1. In3As2Sb in P6_3mc: DFT (PBEsol) formation energy -0.12 eV per atom
2. CsPbBiCl6 in P312: r²SCAN+D3(BJ) (remark: doubtful: it includes the strain energy of another functional's geometry) formation energy -1.54 eV per atom
3. CsKLi4AsP in Pmm2: PET-MAD-S 1.6+D3(BJ) (machine-learned potential) formation energy -0.70 eV per atom
4. LaZn2InGe in Imm2: PBEsol+D3(BJ) formation energy -0.45 eV per atom
5. Sc2N in P6_3mc: HSE06 hybrid DFT formation energy -1.36 eV per atom
6. Pt5Sn in C2/m: PET-OMat-S (machine-learned potential) (remark: doubtful: it relaxed to a cell whose proportions differ from the given one's by over 8%) formation energy -0.21 eV per atom
7. WRu2Si in P4/mmm: rev-vdW-DF2 (remark: doubtful: it includes the strain energy of another functional's geometry) formation energy -0.29 eV per atom
8. In4GaAs2P3 in R3m: TPSS (remark: doubtful: it includes the strain energy of another functional's geometry) formation energy -0.20 eV per atom